When an In atom (neighbours O at 2.16, 2.16, 2.22 and 2.34 Å; H at 1.74 Å; nearest metal In at 3.15 Å; 1.74 Å from the defect) at an O vacancy holding one H (charge +1; as H on metal; the missing O was bonded to 1 In and 2 Ga; nearest metals In at 1.9 Å, Ga at 2.4 Å, Ga at 2.7 Å, Zn at 3.2 Å and Zn at 3.3 Å) in amorphous In-Ga-Zn oxide (In:Ga:Zn = 2:1:1) is calculated with HSE06 ΔSCF on r²SCAN geometries (remark: not checked against measurements; a learned potential made the glass; without the cell's charged background, about 0.2 eV higher per unit of positive charge), the core-level In 3d binding-energy shift (relative to its element's mean in the defect-free film) is 0.00 eV.
When an In atom (neighbours O at 2.04, 2.08, 2.09, 2.31, 2.41 and 2.44 Å; nearest metal Zn at 2.83 Å) in underdense amorphous InGaZnO4 of density 5.24 g/cm³ (quenched structure 4, no defects) is calculated with HSE06 ΔSCF on r²SCAN geometries (remark: not checked against measurements; a learned potential made the glass), the core-level In 3d binding-energy shift (relative to its element's mean in the defect-free film) is -0.27 eV.
When As on In's site in bixbyite In2O3 in Ia-3 (charge +2, on the In site with 6 O at 2.18 Å, atom: In with 6 O at 2.10 to 2.35 Å, 3.3 Å from the defect) is calculated with HSE06 ΔSCF on r²SCAN geometries (remark: such values missed their lab check, which had only other elements), the core-level In 3d binding-energy shift (relative to the same site in the perfect crystal) is 0.87 eV and the core-level In 3d binding-energy shift (relative to the mean over In's sites in the perfect crystal) is 0.89 eV.
When an In atom (neighbours O at 2.07, 2.12, 2.21, 2.23, 2.24 and 2.40 Å; nearest metal Ga at 3.03 Å; 2.66 Å from the defect) at interstitial H (charge +1; as a hydroxyl; nearest metals In at 2.7 Å, Ga at 2.9 Å, In at 2.9 Å, Ga at 3.2 Å and Ga at 3.3 Å) in amorphous 1:2:1 indium-gallium-zinc oxide is calculated with r²SCAN ΔSCF (remark: not checked against measurements; a learned potential made the glass; includes a lasting rearrangement of the glass; without the cell's charged background, about 0.2 eV higher per unit of positive charge), the core-level In 3d binding-energy shift (relative to its element's mean in the defect-free film) is 0.04 eV.